## Ba$_{1.125}$Sr$_{1.875}$GeO in Pnma, random alloy
r²SCAN+rVV10 results
cell volume per atom: 27.4 Å3/atom

## Sr$_{2}$TiO(PO$_{4}$)$_{2}$ in Cc, interstitial H atom ($\mathrm{H_{i}}$)
r²SCAN with HSE06 band edges results
remark: further charges may be stable
number of unpaired electrons in the +1 charge state: 0.00
number of unpaired electrons in the 0 charge state: 1